## Ru(0001) with one hcp-bound O atom per four top-layer Ru atoms (2×2 periodicity), surface Ru atom (bonded to 9 Ru, and to Cl of the adsorbate; 1.2 Å below the adsorbate-free surface's top heavy atom) beside intact adsorbed SiMeCl3, coverage 0.99 per nm²
RPBE ΔSCF on r²SCAN+rVV10 geometries results
remark: its lab check passed, but had no case like this; at best metastable, as a reacted form is lower
BE(Ru 3d5/2) relative to the Fermi edge with single-line experimental calibration: 279.60 eV
Ru 3d5/2 relative binding energy (substrate line set to zero): -0.39 eV

## adsorbate-free Al(111), Ru atom (in O3Ru; bonded to 3 O, and to Al of the surface) of reacted RuO4 (split into O3Ru (on Al) and O (on Al)), coverage 0.91 per nm²
RPBE ΔSCF on r²SCAN+rVV10 geometries results
remark: its lab check passed, but had no case like this; its calibration, in a metal, may not carry over; other products may be lower; less sure for a transition metal in a compound
BE(Ru 3d5/2) relative to the Fermi edge with single-line experimental calibration: 280.40 eV

## adsorbate-free Ta(110), Ru atom (in C8H10O2Ru; bonded to 6 C, and to 3 Ta of the surface) of the adsorbed product of the step Ru(dmbd)(CO)3 → Ru(dmbd)(CO)2* + CO* (dmbd = 2,3-dimethylbutadiene), coverage 0.81 per nm²
r²SCAN ΔSCF on r²SCAN+rVV10 geometries results
remark: its lab check passed, but had no case like this; its calibration, in a metal, may not carry over; the product may have lower forms; less sure for a transition metal in a compound
BE(Ru 3d5/2) relative to the Fermi edge with single-line experimental calibration: 280.06 eV

## Si(110) slab with every first-layer Si singly terminated by H, Ru atom (in HO4Ru; bonded to H and 4 O, and to 2 Si of the surface) of reacted RuO4 (split into HO3Ru (with H from the slab, on Si) and O (on Si)), coverage 0.80 per nm²
HSE06 ΔSCF on r²SCAN+rVV10 geometries results
remark: its lab check passed, but had no case like this; its calibration, in a metal, may not carry over; other products may be lower; less sure for a transition metal in a compound
Ru 3d5/2 BE (vs. E_vac of the adsorbate-free surface, one-point calibration to experiment): 285.41 eV